Computed values

We ran rVV10 on tetragonal carbon diselenide in P4$_2$/mnm (remark: doubtful) and found that its directionally averaged hole effective mass (harmonic mean) is 0.951 m₀.

We ran TASK on orthorhombic Sb$_2$SO$_6$ in Ccce and found that its directionally averaged hole effective mass (harmonic mean) is 1.095 m₀ and its median optical transition energy is 7.545 eV.